{"compound": "copper dialuminide (CuAl2)", "space_group": "No. 140", "system": "random substitution of aluminum by sulfur, c = 6.2/100 per lattice site, or 9% relative to Al sites only", "method": "r²SCAN on PBEsol geometries", "remark": "many defects may have changed form on relaxing", "density of states at the Fermi level [states/(eV atom)]": 0.28}
{"compound": "ruthenium aluminide (RuAl)", "space_group": "No. 221", "system": "random substitution of aluminum by tantalum, c = 2.8/100 per lattice site, or 6% relative to Al sites only", "method": "r²SCAN on PBEsol geometries", "density of states at the Fermi level [states/(eV atom)]": 0.74}
{"compound": "Ni", "space_group": "Fm-3m", "system": "free-standing 0.8 nm thick (111) film, 4 atomic layers", "method": "RPBE on rescaled PBEsol geometries", "density of states at the Fermi level [states/(eV atom)]": 1.67}
{"compound": "tungsten carbide (WC)", "space_group": "No. 187", "system": "random substitution of tungsten by tantalum, c = 11.8/100 per lattice site, or 24% relative to W sites only", "method": "LDA on PBEsol geometries", "density of states at the Fermi level [states/(eV atom)]": 0.36}
{"compound": "Pd2Al3", "space_group": "No. 164", "system": "unsupported (11-20) film with a thickness of 0.84 nm, made, number of atomic layers N = 4", "method": "PBEsol + non-self-consistent spin-orbit coupling on rescaled r²SCAN geometries", "density of states at the Fermi level [states/(eV atom)]": 0.383}
{"compound": "tantalum disilicide (TaSi2)", "space_group": "No. 180", "system": "unsupported (0001) film with a thickness of 1.09 nm, made, number of atomic layers N = 5", "method": "RPBE on rescaled r²SCAN geometries", "density of states at the Fermi level [states/(eV atom)]": 0.834}
{"compound": "copper (Cu)", "space_group": "No. 225", "system": "random substitution of copper by hafnium, 12.0 defects per 100 lattice sites", "method": "r²SCAN on PBEsol geometries", "density of states at the Fermi level [states/(eV atom)]": 0.38}
{"compound": "Os2Al3", "space_group": "No. 139", "system": "freestanding nanowire (growth direction [100], diameter 0.47 nm), modeled as a periodic Al2Os2 cell of 4 atoms", "method": "RPBE on rescaled r²SCAN geometries", "remark": "the relaxation wasn't fully converged", "density of states at the Fermi level [states/(eV atom)]": 0.601}
{"compound": "molybdenum (Mo)", "space_group": "No. 229", "system": "random substitution of molybdenum by manganese, 12.0 for every 100 sites of the host lattice, starting from ferromagnetic order", "method": "DFT (PBEsol)", "remark": "from only two cells", "density of states at the Fermi level [states/(eV atom)]": 0.74}
{"compound": "NbAs", "space_group": "I41md", "system": "free-standing 0.69 nm thick (100) film, 4 atomic layers, with 2.4 Cl atoms/nm² adsorbed in an ordered layer on the top face", "method": "RPBE on rescaled r²SCAN geometries", "remark": "a slightly lower magnetic state may exist", "density of states at the Fermi level (per atom of the conductor) [states/(eV atom)]": 0.727}
{"compound": "titanium disilicide (TiSi2)", "space_group": "No. 70", "system": "random substitution of silicon by antimony, c = 11.9/100 per lattice site, or 18% relative to Si sites only", "method": "DFT (PBEsol)", "density of states at the Fermi level [states/(eV atom)]": 0.23}
{"compound": "PtAl", "space_group": "No. 198", "system": "unsupported (100) film with a thickness of 1.22 nm, made, 10 atomic layers, both surfaces ending in Al/Pt, truncated 0.92 Å above the next Al/Pt layer, ordered top-side F adsorbate layer, 4.2 × 10¹⁴ atoms/cm²", "method": "r2SCAN meta-GGA", "density of states at the Fermi level (per atom of the conductor) [states/(eV atom)]": 0.225}
{"compound": "rhodium aluminide (RhAl)", "space_group": "No. 221", "system": "random substitution of aluminum by silicon, c = 6.1/100 per lattice site, or 12% relative to Al sites only", "method": "DFT (PBEsol)", "density of states at the Fermi level [states/(eV atom)]": 0.48}
{"compound": "iridium monosilicide (IrSi)", "space_group": "No. 62", "system": "freestanding nanowire (growth direction [100], diameter 0.81 nm), modeled as a periodic Ir10Si10 cell of 20 atoms", "method": "PBEsol on rescaled r²SCAN geometries", "remark": "partly reconstructed from the ideal cut", "density of states at the Fermi level (broadened, with the Fermi level inside its gap) [states/(eV atom)]": 0.305}
{"compound": "tantalum phosphide (TaP)", "space_group": "No. 109", "system": "unsupported (001) film with a thickness of 1.14 nm, made, 8 atomic layers thick, inequivalent surfaces, Ta-terminated top covered by an ordered fluorine overlayer at 9 atoms nm⁻²", "method": "PBEsol on rescaled r²SCAN geometries", "density of states at the Fermi level (per atom of the conductor) [states/(eV atom)]": 0.359}
{"compound": "Ir", "space_group": "Fm-3m", "system": "randomly placed Mo atoms on Ir sites, 12.0 per 100 lattice sites", "method": "DFT (PBEsol)", "density of states at the Fermi level [states/(eV atom)]": 0.83}